DFT results

Within GGA-PBEsol, Sn2CrTe2F2 [P-4m2] (+4.5% biaxial strain in the (001) plane, other dimensions held) (remark: not the ground state) is found to have a density of states N(E) averaged over approximately EF ± 0.4 eV of 0.589 states/eV per atom, a highest spin magnetic moment among all atomic sites of 3.529 Bohr magnetons, a strain-induced change in total energy of 30.09 meV atom⁻¹ and an avg. in-plane stress (+ = tension) of 4.311 GPa.

Within MACE-MPA-0 (machine-learned potential), Nb2Cu3Ir [P63/mmc] (remark: without LO-TO splitting) is found to have a top zone-centre optical mode of 330 cm-1.

Within GGA-PBEsol, CaMg2Ge2 [I4/mmm, No. 139] (on the lattice of BaMg2Ge2) is found to have an average distance from each atom to its closest neighbor of 2.833 Å and an avg. NN distance at the Ca site (16 neighbors) of 3.580 Å.

WSSe [P-6m2, No. 187] (+1% biaxial strain in the (0001) plane, other dimensions held) was studied in LDA, where its harmonic mean of the directional hole effective masses equals 0.718 m_0.

Ta4CdC3 [P6_3/mmc, No. 194] was studied in r²SCAN, where its ρ_calc equals 13.58 g/cc, its average distance from each atom to its closest neighbor equals 2.298 Å, its cell parameter a equals 3.136 Å, its cell parameter along the c axis equals 25.06 Å and its average distance from the Ta site to its first coordination shell equals 2.211 Å.

Ti2Mn2Ir2GaAl [P-4m2, No. 115] (on the lattice of Ti2Mn2Co2GaAl) was studied in LDA, where its density of states N(E) averaged over approximately EF ± 0.2 eV equals 0.829 states/eV per atom, its spin polarization ratio near the Fermi energy equals -61.03 %, its highest spin magnetic moment among all atomic sites equals 0.798 Bohr magnetons, its magnetocrystalline anisotropy per atom (positive favours an easy axis over an easy plane) equals 0.000 meV atom⁻¹, its MCA energy density (+ easy axis, − easy plane) equals 0.005 MJ/m³ and its orbital moment m_orb of the most strongly magnetic element equals 0.073 Bohr magnetons.

Within GGA-PBEsol, FeCoB2 [Amm2, No. 38] is found to have a magnetic moment of 0.2 μB/atom.

Pd4AuIn [C2/m] (-0.8% biaxial strain in the (001) plane) was studied in GGA-PBEsol, where its density of states N(E) averaged over approximately EF ± 0.2 eV equals 0.472 states/eV per atom, its strain-induced change in total energy equals 1.351 meV atom⁻¹ and its avg. in-plane stress (+ = tension) equals -1.625 GPa.